Calculated properties

Task: estimate the r²SCAN result for SiZr in F4̄3m, No. 216.
Answer: energy relative to the Cmcm structure 1323 meV/atom